r²SCAN predicts that the MgPdGa (101̄0) surface in P6̄2m (14.9 Å film) has an E_surf of 1.13 J/m^2.
LDA predicts that Pt2Cu4Al in Cm has a D(E) averaged from about 0.4 eV below to about 0.4 eV above EF of 0.391 states/eV per atom.
HSE06 predicts that TaWSi₄ in C2/m has a D(E) averaged from about 0.4 eV below to about 0.4 eV above EF of 0.204 states/eV per atom.
r²SCAN predicts that ordered MgPbS₁.₇₅Se₀.₂₅ in C2/m has a lattice constant a of 26.66 Å, a b of 3.949 Å and a unit-cell parameter c of 6.843 Å.
HSE12 predicts that a thin (100)-oriented layer of Sr₂NiO₃Cl (about 8 Å thick, with Mn for the outermost Ni) has a calculated band-gap energy of 0.89 eV.
GFN1-xTB (tight binding) predicts that molybdenite (MoS₂) in P6₃/mmc (remark: doubtful: it relaxed to a cell whose proportions differ from the given one's by over 8%) has a calculated widest band gap in the vicinity of the Fermi level of 1.071 eV and a calculated E_gap (HOMO-LUMO) of 1.071 eV.
PET-OMat-S (machine-learned potential) gives Fe3RhCo2 in P4/mmm a formation energy per atom of -0.04 eV/atom.
LDA gives the Ga₄NP₂As (010) surface in Cm (7.4 Å film) a calculated band-gap energy of 1.36 eV.
HSEsol gives a neutral Au vacancy (5-fold site) in Ba2PdAu3Zn4 in P-4m2 (30-atom cell) a D(E) averaged from about 0.4 eV below to about 0.4 eV above EF of 0.372 states/eV per atom.
PBEsol gives the (010) surface of TaNbNi2Al4 in Cm (7.5 Å film) an E_surf of 2.02 J/m^2.
optB88-vdW gives Cd substituting for Ta (site 2 of 2) in 4Hb-TaS2 in P63/mmc (1 in 12) a substitution energy of 3.98 eV.
PET-OMAD-S (machine-learned potential) predicts that Ru₂In₃Pb in Fmmm (remark: doubtful: the cell and its end members may not have kept one structure) has a mixing enthalpy with respect to P4/mmm RuIn₂ and P4/mmm RuPb₂ of 5.877 meV/atom.
TM gives Y substituting for In (6-fold site) in Ni₂In₃ in P3̄m1 (11.1% Y) a D(E) averaged from about 0.4 eV below to about 0.4 eV above EF of 0.377 states/eV per atom.
SevenNet-0 (machine-learned potential) gives neutral C in an interstitial position in Y₃PtGa₃Sn₂ in P31m (27-atom cell, from the pure elements) an energy of formation of 1.38 eV.
r²SCAN predicts that the (11-20) surface of InBiTe2 in R-3m (6.7 Å film) (remark: doubtful) has a work function of 4.17 eV.
HSE06 predicts that the LaYCu₂ (110) surface in Fm3̄m (12.4 Å film) has a work function of 2.93 eV.
HSE06 predicts that a thin (112̄0)-oriented layer of PdAuSnSb (about 8 Å thick, with In for the outermost Sn) has a calculated band-gap energy of 0.00 eV.
r²SCAN+D3(BJ) gives a freestanding sheet of MgPbBr₄ in P2/m (2 layers) a calculated band-gap energy of 3.41 eV.
vdW-DF3-opt2 gives the Pd₂Au₃Sn₂ (100) surface in C2/m (9.2 Å film) (remark: doubtful: it includes the strain energy of another functional's geometry) an E_surf of 1.05 J/m^2.
SOGGA gives MoVS2Se2 in P-6m2 a D(E) averaged from about 0.4 eV below to about 0.4 eV above EF of 0.409 states/eV per atom, a spin polarization near the Fermi level of -23.25 % and a maximum site-projected spin moment of 0.757 μB.
HISS gives CaBi₂S₄ in R3̄m a calculated band-gap energy of 2.25 eV.
HSE06 gives MgNiSn₂ in Cmmm a calculated band-gap energy of 0.00 eV.
PBEsol gives the Hf₅CN₄ (100) surface in C2/m (13.9 Å film) a work function of 3.99 eV.
r²SCAN+rVV10 predicts that the Zr₄NiGa (101) surface in P4/mcc (8.2 Å film) has a work function of 3.67 eV.
LDA predicts that a neutral Sc-on-Y antisite (site 1 of 2) in Y3Sc2InN6 in P2/m (24-atom cell, from the pure elements) (remark: doubtful: it includes the strain energy of another functional's geometry) has an energy of formation of -0.15 eV.
r²SCAN predicts that the (100) surface of Fe4RhPd4 in I4/mmm (7.9 Å film) has a D(E) averaged from about 0.2 eV below to about 0.2 eV above EF of 0.772 states/eV per atom, a spin polarization near the Fermi level of -70.48 % and a maximum site-projected spin moment of 3.340 μB.
HSE12 predicts that the Mg₂LaZn₂ (100) surface in I4/mmm (4.3 Å film) has a calculated band-gap energy of 0.00 eV.
rev-vdW-DF2 gives CaGe₂P₂ in R3̄m a D(E) averaged from about 0.4 eV below to about 0.4 eV above EF of 0.115 states/eV per atom.
HSE12 predicts that Rb₂KCu₃As₂ in R3̄m has a calculated band-gap energy of 2.33 eV.
vdW-DF-C09 gives a neutral Sn vacancy in SnGa₂O₄ in Ama2 (42-atom cell, from the pure elements) (remark: doubtful: it includes the strain energy of another functional's geometry) an energy of formation of 4.10 eV.
HISS gives the V₃PO₇ (112̄0) surface in R3m (12.0 Å film) a maximum site-projected spin moment of 1.652 μB.
BEEF-vdW gives the (101) surface of Ta4PtNi in P4/mcc (5.9 Å film) a calculated band-gap energy of 0.00 eV.